Calculated properties

formula & system & method & remark & most stable charge state [e] \\
\hline
added Ru atom in a-Zr2Al2O7 & Fermi level at mid-gap & r2SCAN+rVV10 on r2SCAN geometries & not checked against measurements; a learned potential made the glass & 2 \\